Calculated properties

When gaseous W(iPr)F5⁻ (doublet, anion of: pentafluoro(isopropyl)tungsten) is calculated with ωB97X-D3(BJ), the W–C interatomic distance (central atom to ligand) is 2.177 angstrom, the shortest distance from the central tungsten atom to a ligand fluorine atom is 1.869 angstrom, the longest W–F distance from the central atom to a ligand is 1.967 angstrom, the narrowest C–W–F angle is 82 °, the largest angle subtended at W by C and F is 166 ° and the minimum F-W-F angle is 83 °.
We ran DFT-r2SCAN on Bi at the Σ5 (210)[001] symmetric tilt grain boundary in fcc Cu (one solute atom per 0.86 nm²) (remark: only its sign was checked against measurements) and found that its Rice-Wang embrittlement energy per solute atom, signed negative for embrittlers and positive for cohesion enhancers, solute not redistributed after cleavage is -1.93 eV and its ΔW_sep per unit area, no solute redistribution after cleavage is -0.36 J m-2.
We ran rev-vdW-DF2 with spin-orbit coupling on few-layer WS₂ (N = 4, stacking order AbA BcB AbA BcB) (stacking written from the bottom layer up, anion sites capitalized, field-effect doping with two symmetric gates, 300 K electronic temperature, no relaxation upon doping) (remark: not checked against measurements) and found that its fraction of free carriers localised on layer 3 from the bottom at an electron concentration of 1×10¹³ cm⁻² is 0.37, its fraction of free carriers localised on layer 4 from the bottom at an electron concentration of 1×10¹³ cm⁻² is 0.16, its fraction of free carriers localised on layer 1 from the bottom at an electron concentration of 3×10¹³ cm⁻² is 0.27, its fraction of free carriers localised on layer 2 from the bottom at an electron concentration of 3×10¹³ cm⁻² is 0.22, its fraction of free carriers localised on layer 3 from the bottom at an electron concentration of 3×10¹³ cm⁻² is 0.30 and its fraction of free carriers localised on layer 4 from the bottom at an electron concentration of 3×10¹³ cm⁻² is 0.21.
We ran r2SCAN + a Boltzmann size-effect model on Ni3 Sn1 (P6₃/mmc) (monocrystalline with (10-11) top facet, current flow along [-12-10], zero surface specularity) (remark: not checked against measurements; its bulk resistivity comes from a calculation that missed its lab check) and found that its resistivity at 295 K for a film thickness of 5 nm is 40.4 μΩ-cm, its resistivity at 295 K for a film thickness of 10 nm is 29.2 μΩ-cm and its resistivity at 295 K for a film thickness of 20 nm is 23.0 μΩ-cm.